Calculated properties

crystal & symmetry & case & functional & remark & result \\
\hline
LaPdP & P63/mmc & Pt substituting for Pd, 1 in 8 & r2SCAN-L & doubtful & DOS within ~0.4 eV of EF 0.347 states/eV per atom \\
Ti3AlC & R-3m & Re atom occupying an Al lattice site (ReAl), substitution level 1/7 & DFT (PBEsol) & - & DOS within ~0.4 eV of EF 0.590 states/eV per atom \\
Zr5Ti3N8 & P4/mmm & - & DFT (PBEsol) & - & DOS within ~0.4 eV of EF 0.372 states/eV per atom \\
GaGe2Sb & I-42d & - & DFT-LDA & - & DOS within ~0.4 eV of EF 0.078 states/eV per atom \\
CaZnSn & F-43m & neutral Sn vacancy, 24-atom cell & DFT-LDA & - & DOS within ~0.4 eV of EF 0.233 states/eV per atom \\
VGaO3 & P63/mmc & In atom occupying a Ga lattice site (In_Ga), substitution level 1/8 & DFT (PBEsol) & - & DOS within ~0.4 eV of EF 0.592 states/eV per atom; degree of spin polarisation around EF 99.41 %; total magnetization of the cell 16 μ_B; maximum spin magnetic moment on a single atom 1.699 μ_B \\
Zr5NbAu2 & P-4m2 & - & OFR2 & - & DOS within ~0.4 eV of EF 0.878 states/eV per atom; mixing energy relative to Nb3Au and Zr3Au in the Pm-3n structure -3.840 meV atom⁻¹ \\
Co2ZrSi2 & I4/mmm & Au atom occupying a Si lattice site (AuSi), substitution level 1/10 & DFT (PBEsol) & - & DOS within ~0.4 eV of EF 0.629 states/eV per atom \\
Mn2Fe3PtNi2 & Pm & neutral Fe-on-Pt antisite defect (FePt), 32-atom host supercell & r2SCAN+rVV10 & - & DOS within ~0.4 eV of EF 0.652 states/eV per atom; degree of spin polarisation around EF -52.34 %; total magnetization of the cell 74.88 μ_B; maximum spin magnetic moment on a single atom 3.734 μ_B \\
Pt5SnSb & P4/mmm & - & WC & - & DOS within ~0.4 eV of EF 0.395 states/eV per atom \\
Au4In4Bi3Sb & Cm & - & HSE06 hybrid DFT & - & DOS within ~0.4 eV of EF 0.360 states/eV per atom \\
Pd2PtAl & P4/mmm & - & r2SCAN+rVV10 & - & DOS within ~0.4 eV of EF 0.700 states/eV per atom \\
La2AgZn4Ge3 & P-4m2 & - & r2SCAN meta-GGA & - & DOS within ~0.4 eV of EF 0.262 states/eV per atom \\
Ta3W2Mo4 & P-3m1 & Hf atom occupying a Ta lattice site (HfTa) (14-fold site), substitution level 1/12 & DFT (PBEsol) & - & DOS within ~0.4 eV of EF 0.514 states/eV per atom \\
Au2Cu3InSn6 & P-3m1 & - & HSE06 hybrid DFT & - & DOS within ~0.4 eV of EF 0.345 states/eV per atom \\
CoPd9Cu2 & P4/mmm & neutral Pd-on-Cu antisite defect (PdCu), 48-atom host supercell & N12 & not the ground state & DOS within ~0.4 eV of EF 1.238 states/eV per atom; degree of spin polarisation around EF -26.78 %; maximum spin magnetic moment on a single atom 1.962 μ_B \\